Simulation summary

Crystal  Case  Theory  Remark  Result
V_O near the a-La2O3/a-SiO2 interface  1.2 Å into the amorphous SiO2 from interface 1, total charge +1, reaction: Si-H-Si → Si-Si + H on a nearby anion  DFT (r2SCAN)  one path at one site in one model; an end point may not be fully relaxed; the path dips below its end; the products have a lower arrangement; only H's modes are counted; not checked against measurements  zero-point energy correction to the forward activation energy, with hydrogen -0.067 eV; ΔZPE of the forward barrier for D -0.048 eV; zero-point energy correction to the reverse barrier for hydrogen -0.147 eV; ΔZPE of the reverse barrier with deuterium -0.104 eV; zero-point energy contribution to ΔE of reaction, with hydrogen 0.080 eV; difference in zero-point energy between products and reactants, with deuterium 0.057 eV
SiClN(CH3)2_ads → N(CH3)2_ads + SiCl_ads on ScSi(010) (Sc/Si-term., c < a < b)  -  rev-vdW-DF2  further bonds break past the saddle  ZPE correction to the forward barrier -0.04 eV
an N dangling bond (backed by two Si and one Ga) near the interface of Si3N4 on the polar faces of Al0.25Ga0.75N  1.4 Å into the amorphous Si3N4 from interface 1, the metal face, (0001), of Al0.25Ga0.75N against Si3N4, total charge 0, reaction: N-H + H′2 → N-H′ + HH′  DFT (r2SCAN)  one path at one site in one model; more than one step, with one saddle converged; only H's modes are counted; not checked against measurements  zero-point energy correction to the forward activation energy, with hydrogen -0.114 eV; ΔZPE of the forward barrier for D -0.080 eV; zero-point energy correction to the reverse barrier for hydrogen -0.113 eV; ΔZPE of the reverse barrier with deuterium -0.080 eV; zero-point energy contribution to ΔE of reaction, with hydrogen 0.000 eV; difference in zero-point energy between products and reactants, with deuterium 0.000 eV
SiO2 on Si0.5Ge0.5(001) strained to Si  Si dangling bond (backed by two Si and one Ge, a model of the Pb1 centre) near the interface, 1.0 Å into the Si0.5Ge0.5 from interface 1, total charge -1, reaction: Si-H → H in one of that atom's back bonds  DFT (r2SCAN)  one path at one site in one model; the bonds that change differ from those named; only H's modes are counted, with one too many at the saddle; the same calculation in HSE06 missed its lab check  zero-point energy correction to the forward activation energy, with hydrogen -0.016 eV; ΔZPE of the forward barrier for D -0.011 eV; zero-point energy correction to the reverse barrier for hydrogen -0.036 eV; ΔZPE of the reverse barrier with deuterium -0.025 eV; zero-point energy contribution to ΔE of reaction, with hydrogen 0.020 eV; difference in zero-point energy between products and reactants, with deuterium 0.014 eV
C dangling bond (backed by three Si, a C adatom over a second-layer C) near the interface of SiO2 on the polar faces of 4H-SiC (model 2)  0.5 Å into the amorphous SiO2 from interface 1, the Si face, (0001), of 4H-SiC against SiO2, total charge 0, reaction: C• + H2 → C-H + H  DFT (r2SCAN)  one path at one site in one model; the released atom ends up bonded, not free; only H's modes are counted; the same calculation in HSE06 missed its lab check  zero-point energy correction to the forward activation energy, with hydrogen -0.086 eV; ΔZPE of the forward barrier for D -0.061 eV; zero-point energy correction to the reverse barrier for hydrogen -0.187 eV; ΔZPE of the reverse barrier with deuterium -0.132 eV; zero-point energy contribution to ΔE of reaction, with hydrogen 0.101 eV; difference in zero-point energy between products and reactants, with deuterium 0.071 eV
regular Hf-O bond near the interface of orthorhombic Hf0.5Zr0.5O2(100) on amorphous Al2O3  0.0 Å into the amorphous Al2O3 from interface 1, total charge 0, reaction: among the atoms of Hf-O + H2O, a step that breaks Al-O, Al-O, Al-O and O-H and forms Zr-O, Hf-O, Al-O, Al-O, Al-O and O-H  DFT (r2SCAN)  one path at one site in one model; a more direct path may be much lower; only H's modes are counted, with one too many at the saddle; not checked against measurements  zero-point energy correction to the forward activation energy, with hydrogen -0.019 eV; ΔZPE of the forward barrier for D -0.014 eV; zero-point energy correction to the reverse barrier for hydrogen -0.005 eV; ΔZPE of the reverse barrier with deuterium -0.004 eV; zero-point energy contribution to ΔE of reaction, with hydrogen -0.014 eV; difference in zero-point energy between products and reactants, with deuterium -0.010 eV
reaction Ru(C2H5)Cp(CO)2* → Ru(C2H4)Cp(CO)2* + H* on Ru(10-11)  -  rev-vdW-DF2  the barrier may be far too high, as the path may not begin at the reactant's lowest pose  ZPE correction to the forward barrier -0.10 eV
In dangling bond with two P and one O back bonds near the interface between Al2O3 and In-terminated InP(001)  0.5 Å into the InP from interface 1, the upper cation-terminated (001) face of InP against Al2O3, total charge 0, reaction: In• + HF → In-F + H  DFT (r2SCAN)  one path at one site in one model; the released atom ends up bonded, not free; an end point may not be fully relaxed; more than one step, with one saddle converged; the path dips below its start; only H's modes are counted; not checked against measurements  zero-point energy correction to the forward activation energy, with hydrogen -0.193 eV; ΔZPE of the forward barrier for D -0.136 eV; zero-point energy correction to the reverse barrier for hydrogen -0.117 eV; ΔZPE of the reverse barrier with deuterium -0.082 eV; zero-point energy contribution to ΔE of reaction, with hydrogen -0.076 eV; difference in zero-point energy between products and reactants, with deuterium -0.054 eV
•Ga≡As3 defect near the Al2O3/In0.5Ga0.5As(110) interface  1.2 Å into the In0.5Ga0.5As from interface 1, the upper (110) face of In0.5Ga0.5As against Al2O3, total charge 0, reaction: Ga-H + HF → Ga-F + H2  DFT (r2SCAN)  one path at one site in one model; the start was held apart, and is no minimum; a doubtful saddle; no saddle lies above both ends; only H's modes are counted; not checked against measurements  zero-point energy correction to the forward activation energy, with hydrogen 0.000 eV; ΔZPE of the forward barrier for D 0.000 eV; zero-point energy correction to the reverse barrier for hydrogen 0.022 eV; ΔZPE of the reverse barrier with deuterium 0.015 eV; zero-point energy contribution to ΔE of reaction, with hydrogen -0.022 eV; difference in zero-point energy between products and reactants, with deuterium -0.015 eV